Simulation summary

MoInSr$_2$O$_5$N (Cmc2$_1$) by HSE06 → computed electronic band gap 3.2 eV
PtNiGe (P4/nmm) by r²SCAN → mass density 13.31 g/cc, decomposition energy (negative if stable) -15 meV atom⁻¹, atomisation energy per atom 5.11 eV per atom, density of states at the Fermi level 0.13 per eV per atom
Mg$_{10}$ZnO$_{11}$HF (R3m) by r2SCAN+rVV10 (remark: or more) → largest principal value of the conduction-band effective mass tensor 50 m_0, highest hole effective mass in any crystal direction 50 m_0
Fe$_5$YAs (P4/nmm) by r²SCAN → mass density 7.07 g/cc, decomposition energy (negative if stable) 193 meV atom⁻¹, atomisation energy per atom 4.66 eV per atom, density of states at the Fermi level 0.72 per eV per atom
BeOsSi (I4mm), (101) facet by r²SCAN (remark: may be polar) → γ$_{surf}$ 2.8 J/m²
CuGaTeS (I212121) by r2SCAN+rVV10 → magnetic moment per atom 0.0 μB per atom
GdLi$_3$N$_2$ (Ia$\bar{3}$) by HSE06 → computed electronic band gap 3.0 eV
Ta$_3$Ti$_{13}$N$_{16}$ (Pm$\bar{3}$m), neutral N vacancy, N-rich by r²SCAN → E$_f$ 0.3 eV
InYTe$_2$ (R$\bar{3}$m), carriers: both by HSE06 with spin-orbit coupling where it matters, over all directions → electron band mass 0.52 m_0
aragonite-type LaBO$_3$, (011) facet by r²SCAN → valence band maximum below the vacuum level 5.7 eV
Pt$_5$Pd (C2/m) by r²SCAN → elastic shear modulus 59 GPa, E-modulus 163 GPa
Mo$_3$Na$_2$S$_4$ (P$\bar{1}$), neutral S vacancy, S-rich by r²SCAN → E$_f$ 3.7 eV